Calculated properties

Lu2AlSi2 (Immm) was studied in DFT-HSE06 (remark: doubtful: it includes the strain energy of another functional's geometry), where its ΔE_f equals -0.7 eV atom⁻¹.
Within SevenNet-l3i5 (machine-learned potential), Zr2V2C3N (R-3m) is found to have a ΔE_f of -0.7 eV atom⁻¹.